skutterudite LaOs4As12 by r2SCAN → E_f -0.44 eV atom⁻¹
Cr1 Fe2 Zn1 in #65 by r2SCAN → E_f 0.16 eV atom⁻¹
CoPO4 (cobalt(III) phosphate) in #7 by r2SCAN+U → E_f -1.88 eV atom⁻¹
K2NdSmS4 in P2/m by r2SCAN+rVV10 → E_f -2.16 eV atom⁻¹
B4 Cr1 Mo3 in #44 by r2SCAN → E_f -0.49 eV atom⁻¹
Ag2 Cl6 Mn1 in #14 by r2SCAN+U → E_f -0.87 eV atom⁻¹
C4H5ClN2O4 in #14 by r2SCAN+rVV10 → E_f -0.07 eV atom⁻¹
CuPt3O6 in Cmmm by r2SCAN+U → E_f -0.74 eV atom⁻¹
Ir3 Y2 Zr5 in #36 by r2SCAN → E_f -0.69 eV atom⁻¹
Ag2 Br2 Cs1 F1 in #11 by r2SCAN+rVV10 → E_f -1.23 eV atom⁻¹
Cl6 La1 Y1 in #148 by r2SCAN+rVV10 → E_f -2.70 eV atom⁻¹
Ir12 Mg2 Si7 in #174 by r2SCAN → E_f -0.64 eV atom⁻¹
Ca4 Ge2 Sn5 in #10 by r2SCAN → E_f -0.52 eV atom⁻¹
Cr1 Te8 Zr3 in #166 by r2SCAN+rVV10 → E_f -0.85 eV atom⁻¹
C1 Ga2 Mn2 Y2 in #12 by r2SCAN → E_f -0.55 eV atom⁻¹
Sr2Ir4GaGe3 in P-4m2 by r2SCAN → E_f -0.68 eV atom⁻¹
Fe1 H8 Na6 in #225 by r2SCAN → E_f -0.21 eV atom⁻¹
Co5 Nb4 Sb5 in #82 by r2SCAN → E_f -0.37 eV atom⁻¹
Ag2 Mg3 Y2 in #12 by r2SCAN → E_f -0.24 eV atom⁻¹
HfS2I2 in C2/m by r2SCAN+rVV10 → E_f -1.05 eV atom⁻¹
half-Heusler TmNiSb by r2SCAN → E_f -1.02 eV atom⁻¹
CuNO3 (cuprous nitrate) in #167 by r2SCAN → E_f -0.29 eV atom⁻¹
Al1 Ga1 Mg1 O4 in #91 by r2SCAN → E_f -2.81 eV atom⁻¹
Li3 Se6 V2 Zr1 in #12 by r2SCAN → E_f -1.34 eV atom⁻¹